crystal  symmetry  case  theory  remark  result
a shorted capacitor of wurtzite Al0.67Sc0.33N (0001) between Ti-ended TiN(111) electrodes  -  8 cation planes thick, ordered alloy with zigzag chains of the rarer cation, rock-salt TiN strained to fit the film, abrupt single-domain model, with 1 N added for each outermost cation at its top interface, polarized toward the top interface  r2SCAN+rVV10  not checked against measurements; the electrode is strained by up to 5.6%; includes any change in the interface's reconstruction  energy change from the stoichiometric interface (relative to N2 at 0 K, uncorrected) -2.81 eV per N added
F⁻ attack on a SiF$_3$-OSi(OSiH$_3$)$_3$ cluster representing SiO$_2$ with Si–O bond rupture in aqueous medium  -  1 M etchant, 3 more waters treated explicitly, associative channel  LC-ωPBE-D3(BJ)/SMD//B3LYP-D4  this method missed its lab check  Gibbs energy of the reactant complex relative to the separated reactants (25 °C) 41.6 kJ/mol; Gibbs energy of the first intermediate relative to the separated reactants (adduct, 25 °C) -31.1 kJ/mol; Gibbs energy of the second transition state relative to the separated reactants (Si-O forms, 25 °C) -13.4 kJ/mol; Gibbs energy of the second intermediate relative to the separated reactants (adduct, 25 °C) -34.4 kJ/mol; Gibbs energy of the third transition state relative to the separated reactants (3 H transfers, 25 °C) 1.3 kJ/mol; Gibbs energy of the third intermediate relative to the separated reactants (adduct, 25 °C) -4.8 kJ/mol
zinc blende gallium monoarsenide  -  cadmium atom occupying a gallium lattice site, q = -1  HSE06 (partly with r2SCAN force constants) + T-matrix  not checked against measurements; the defect's scattering is probably a little low; a weak resonance can come from the cell's size  resonant phonon-scattering frequency 1.7 THz
the aqueous conversion of [WO2(C2H3O2)2(OH)2]²⁻ (distorted octahedral, singlet, ligand bound by 2 carboxyl O) to [WO3(C2H3O2)2]²⁻ (octahedral, singlet, ligand bound by 3 carboxyl O)  -  balanced by liquid water; ligand, in any protonation state: acetate  LC-ωPBE-D3(BJ)/SMD//B3LYP-D4 with no outer waters  not checked against measurements  standard Gibbs energy change at 25 °C 2.1 kJ/mol
monoclinic hafnium dioxide  P2$_1$/c  ruthenium atom occupying a hafnium lattice site, spin state with total moment 2 μB for defect charge 0 and 1 μB for defect charge -1  r2SCAN  the host also self-traps holes; such energies were too low in their lab check  vertical emission energy if radiative (hole capture at charge -1) 1.46 eV; vertical photoionization energy (hole release from charge 0) 3.00 eV
P63mc 4H-SiC with 2.08% As occupancy of the C sublattice (1.0×10²¹ cm⁻³)  -  periodic supercell, dopant charge state q = 0, h site next to 4 Si, undoped r2SCAN cell parameters, site point group 3m, SOC not included  HSE06 on r2SCAN geometries  this method missed its lab check; another form is close in energy, and other methods may prefer it  optical effective mass (undoped host with as many electrons in rigid bands) 0.421 m_e; unscreened plasma energy (undoped host with as many electrons in rigid bands) 1.82 eV
diamond-cubic Ge  Fd-3m  interstitial Au, charge +1, no free-carrier scattering, 1e20 defects/cm³  PBEsol (partly with r2SCAN force constants) + T-matrix and Boltzmann transport  the same calculation in r2SCAN missed its lab check on dopants that give free carriers; the host's gap nearly or wholly closes in this functional; rough, as an atom is too loosely held to be harmonic; sensitive to a small gap between the defect's levels  reduction of the lattice thermal conductivity at 300 K 57 %; added thermal resistivity at 300 K 26 m K/kW
first transition state in the aqueous oxidation of the Si-Si bond of SiH(OH)-Si on an edge of a ten-atom cage cut from silicon and capped with H, as on a (100) face (a cluster model of silicon) by peracetic acid  -  3 further explicit waters, etchant at 1 mol/L, multistep oxidation; at this point: Si-O forms and 3 H transfers  ωB97M-V/SMD//B3LYP-D4  -  Si-Si Wiberg bond order (bond to the leaving group) 0.91; intrinsic atomic orbital charge on the central Si 0.82 e; intrinsic atomic orbital charge on the leaving Si -0.01 e; Si-O Wiberg bond order (forming bond) 0.36
gaseous BMe2(StBu)  -  name: (tert-butanethiolato)dimethylborane  ωB97M-V//ωB97X-D3(BJ)  -  S 3p share of the orbital emptied by vertical ionization 78 %; B 2p share of the orbital emptied by vertical ionization 10 %; C 2p share of the orbital emptied by vertical ionization 6 %; H 1s share of the orbital emptied by vertical ionization 4 %; root-mean-square radius of the orbital emptied by vertical ionization 1.6 Å
MgPd$_2$  Pnma  r2SCAN-relaxed structure, b < a < c  HSE06  -  product ρλ of resistivity and mean free path (constant mean free path, along a) 14.5 ×10⁻¹⁶ Ω m²; product ρλ of resistivity and mean free path (constant mean free path, along b) 29.4 ×10⁻¹⁶ Ω m²; product ρλ of resistivity and mean free path (constant mean free path, along c) 15.0 ×10⁻¹⁶ Ω m²; product ρλ of resistivity and mean free path (constant mean free path, from the conductivity's mean over directions) 17.7 ×10⁻¹⁶ Ω m²
reaction of the adsorbed tetramethylethylenediamine complex Co(tmeda)Cl$_2$ with adsorbed Al(C$_2$H$_5$)$_2$ to yield the adsorbates Co(tmeda)Cl and Al(C$_2$H$_5$)$_2$Cl on CoAl(110) terminated by aluminum and cobalt  -  tmeda: tetramethylethylenediamine  r2SCAN+rVV10//rev-vdW-DF2  the same calculation in rev-vdW-DF2 missed its lab check; the energy of spin polarization is rev-vdW-DF2's; may be too high, as its change with spin is borrowed; only an estimate, as no saddle converged; the slab's lower magnetic state isn't used  activation barrier from the separately adsorbed reactants 0.31 eV
hydrogenated amorphous silicon nitride (SiN:H) with 20% H (modelled as Si44N62H26)  -  reaction Si-N + NH3 → Si-NH2 + H-N of one molecule with one Si-N bond, at one 1.72 Å bond picked as typical, with the attacked Si bonded to 4 N, and the leaving N to 3 Si at angles of 123° and 147° to the bond, at the transition state  r2SCAN+rVV10  the glass is a bond-switching model; other bonds change too; the attacked bond doesn't fully break  Bader charge of the attacked Si 3.10 e; Bader charge of the leaving N -2.11 e; Bader charge of the molecule's N -1.54 e; Bader charge of the transferred H 0.50 e
gaseous FeF(CO)4⁺  -  quintet, cation of: tetracarbonylfluoroiron  B2GP-PLYP-D3(BJ)//ωB97X-D3(BJ)  a ground state's spin is unsure  electronic energy of the singlet relative to the quintet 0.19 eV; electronic energy of the triplet relative to the quintet 0.49 eV
atomic Cl adsorbed on GaN(0001), with NH$_2$ on three in four of the top Ga atoms and NH$_3$ on the rest  -  0.95 adsorbates per nm²  r2SCAN+rVV10  the slab has an unscreened polarization field  deformation energy of the surface 0.39 eV; interaction energy of the deformed adsorbate and surface -1.72 eV; nonlocal dispersion term of the adsorption energy -0.12 eV; zero-point energy change on adsorption 0.02 eV; highest harmonic wavenumber of the adsorbate 173 cm-1
unsupported 5-cation-layer ZrO$_2$ (100) slab cleaved from the cubic Fm-3m phase  -  adsorbates: none, symmetry: constrained  HSE06 on r2SCAN+rVV10 geometries  not checked against measurements; keeps its phase only while its symmetry is held; the k-mesh can miss a band edge  ionisation energy (mean of both faces) 8.21 eV; electron affinity (mean of both faces) 3.58 eV; calculated band gap (counting any surface states) 4.62 eV
cobalt monosilicide  P2$_1$3  freestanding NW (wire axis ∥ [100], D = 0.43 nm), wire stoichiometry Co$_3$Si$_3$, 6 atoms in the 1D unit cell  r2SCAN  this method missed its lab check on elements' work functions; partly reconstructed from the ideal cut; magnetic here, unlike the bulk, perhaps spuriously  work function 4.68 eV
thermal atomic layer deposition of Rh on Rh(111) using Rh(CH$_2$CHCH$_2$)$_3$, O$_3$ and H$_2$, pulsed in that order  -  doses: 10 Pa for 2 s then 100 Pa for 10 s then 100 Pa for 10 s, with 5 s purges  a mean-field microkinetic model on rev-vdW-DF2 (worse than guessing on published processes)  this model missed its lab check; depends on steps whose barriers are unknown; the model has no sink for the precursor's carbon, so any that stays limits growth; self-limited growth  net Rh growth per cycle (100 °C) 0.65 atoms/nm²; net Rh growth per cycle (200 °C) 1.3 atoms/nm²; net Rh growth per cycle (300 °C) 1.3 atoms/nm²; net Rh growth per cycle (400 °C) 1.3 atoms/nm²
P at the Σ7 symmetric tilt GB with (321) boundary plane and [$\bar{1}$11] rotation axis in fcc Ir  -  0.83 nm² per solute atom  PBEsol  only its sign in r2SCAN was checked against measurements  Rice-Wang change in the work of separation per solute atom (negative if embrittling) (solute at its most stable site on either fracture surface) -1.83 eV
bare RuAl(110)  -  F atom (bonded to 2 Al and Ru of the surface) of reacted WF6 (split into F4W (on Al and Ru) and 2 × F (on Al and Ru)), coverage 1.00 per nm²  PBEsol ΔSCF on r2SCAN+rVV10 geometries  not checked against measurements; other products may be lower  core-level F 1s binding-energy shift (relative to F bonded to W in gaseous WF6, after adding the adsorbate-free surface's work function) -3.82 eV
N vacancy in the near-interface region of a SiO$_2$/Si$_3$N$_4$ heterostructure  -  d = 0.3 Å from interface 2 into a-Si$_3$N$_4$, local coordination 3 × Si  HSE06  one site in one model; this method missed its lab check  effective correlation energy U (charge 0) -1.26 eV
isolated neutral Rb–Xe atom pair  -  lowest-lying state found, measured from the free-atom dissociation limit  scalar-relativistic MP2  not checked against measurements  interaction energy (4 Å apart) 0.035 eV
interstitial carbon at the commensurate interface between Al$_3$Sc(111) and the titanium-terminated TiN(111) surface  -  most stable interstitial site, 0.87 nm² per solute atom, 1:4 coincidence of surface unit cells, 0° in-plane rotation, strain in TiN of -3.4% and -3.4%  r2SCAN  not checked against measurements; an idealized interface, with no sites tried inside the TiN  segregation energy from an interstitial site in bulk Al3Sc (negative if bound) -0.68 eV
hydroxylated β-Ga$_2$O$_3$(010) (initially 5.8 terminal and 5.8 bridging OH/nm²) with 0.7 OH/nm² replaced by F  -  reaction OH(surface) + HF(g) → F(surface) + H2O(g), 1.37 nm² surface cell  r2SCAN+rVV10  not checked against measurements  mean reaction energy (from zero up to this coverage) -0.44 eV
LaF$_3$ bulk  P-3c1  etch reaction LaF3(s) + 2 C2H6(g) → LaF(C2H5)2(g) + 2 HF(g)  HSE06-D3(BJ)//r2SCAN+rVV10  only r2SCAN+rVV10 has a lab check's verdict  overall reaction energy per atom removed 9.77 eV
*CHCHCHCHC → *CCHCHCHC + *H over Co(0001)  -  -  harmonic transition-state theory on optB88-vdW//rev-vdW-DF2  the same calculation in rev-vdW-DF2 missed its lab check on barriers  log10 of the forward rate constant in s⁻¹ (200 °C) 11.5; log10 of the forward rate constant in s⁻¹ (300 °C) 11.9; log10 of the forward rate constant in s⁻¹ (400 °C) 12.2; log10 of the backward rate constant in s⁻¹ (300 °C, per site at unit coverages) 7.4
oxygen-deficient Sc-doped rutile TiO$_2$ (2 Ti-site Sc and 1 O vacancy in 8 f.u.)  -  (110) layer lattice-matched by strain to SnO$_2$, lowest in energy of the arrangements tried, Cm space group, parent rutile cell axes with a ≤ b  r2SCAN+rVV10  this method missed its lab check; for one orientation of the dopants; the cell is polar, so this may be a frozen ferroelectric's response; r2SCAN+rVV10 missed a lab check of how strain shifts anatase's soft mode; undoped rutile TiO2 comes out much too soft  soft-mode frequency along a 118 cm-1; soft-mode frequency along b 130 cm-1; soft-mode frequency along c 141 cm-1; soft-mode share of the ionic permittivity along a 0.15; soft-mode share of the ionic permittivity along b 0.22; soft-mode share of the ionic permittivity along c 0.27
wurtzite aluminium nitride  -  osmium atom occupying an aluminum lattice site, global-minimum configuration found for each charge state  DD-r2SCAN  not checked against measurements  lowest principal value of the elastic dipole (positive if it expands the crystal) (charge -1, Fermi level at the valence band top) -5.1 eV; middle principal value of the elastic dipole (positive if it expands the crystal) (charge -1, Fermi level at the valence band top) 17.4 eV; highest principal value of the elastic dipole (positive if it expands the crystal) (charge -1, Fermi level at the valence band top) 17.4 eV
the gas-phase reaction HfCpCl3 + SiH(NH2)3 → HfHCpCl2 + SiCl(NH2)3  -  second reactant: a molecular model of a hydride on nitride; surface modeled: silicon nitride  ωB97X-D3(BJ)  another of the model's groups binds in the highest saddle, which may lie too low  activation entropy at 298 K and 1 bar (from separated reactants, singlet path) -221.9 J/(mol K); zero-point contribution to the activation enthalpy (from separated reactants, singlet path) 8.5 kJ/mol
gaseous IrI(CO)2  -  -  ωB97X-D3(BJ)  -  dipole moment 1.13 D
(benzene)(1,3-cyclohexadiene)ruthenium adsorbed on amorphous SiO2 with 2.1 OSiMe3 and 2.1 OH per nm²  -  0.69 intact molecules per nm²  r2SCAN+rVV10  one small patch, and a learned potential made the glass; the surface is metastable, as it has a lower form  shortest nonbonded distance from adsorbate H to surface O 2.64 Å; largest change in Ru-C bond length on adsorption 0.038 Å; largest change in C-C bond length on adsorption 0.015 Å
Sc(NH$_2$)⁻ formation through loss of neutral NH$_2$ in DEA to gaseous Sc(NH$_2$)$_2$  -  -  ωB97M-V//ωB97X-D3(BJ)  not checked against measurements  thermochemical threshold energy at 0 K 3.36 eV
rhodium aluminide(211) slab  Pm$\bar{3}$m  -  r2SCAN+rVV10//rev-vdW-DF2  not checked against measurements  work function 4.52 eV